alpha-quartz silicon(IV) oxide (P3$_2$21), N–F complex (NO–FO); HSE06 (remark: F_O–N_O(+1) is lower with its parts further apart); pairing energy ($\mathrm{F_{O}}^{•}$ + $\mathrm{N_{O}}^{×}$ -> ($\mathrm{F_{O}}$–$\mathrm{N_{O}}$)$^{•}$, energy cost of separating the pair) 0.08 eV
BaAu$_2$Ga$_3$ (P6/mmm); r2SCAN; EFG V$_{zz}$ (Au) -17.0 ×10²¹ V/m²; Au quadrupolar asymmetry parameter η$_Q$ 0.00